Calculated properties

SiO2(101) (α-cristobalite, 4.9 single silanols/nm²), band of the bend of OH bonded to Si (the 2nd highest in wavenumber of 6 such; one mode per cell) at the reacting site before the step Si-O-H* + HfCl4 → Si-O-HfCl3* + HCl (earlier: SiCl4 binds at O-H and loses Cl as HCl, then H2O replaces the grafted group's Cl with OH, releasing HCl (three times)), 1.6 nm² cell; PBEsol (remark: such values missed their lab check in r2SCAN+rVV10); harmonic wavenumber 1111 cm-1
hydroxylated m-HfO2(-111) with 2.3 terminal and 2.3 bridging OH groups per nm², band of the O-H stretch of hydrogen-bonded OH bonded to two Hf (one mode per cell) at the reacting site before the step O-H* + InMe3 → O-InMe2* + CH4, 1.3 nm² cell; r2SCAN+rVV10 (remark: such values missed their lab check in r2SCAN+rVV10); harmonic wavenumber 3112 cm-1; harmonic wavenumber with D in place of H 2270 cm-1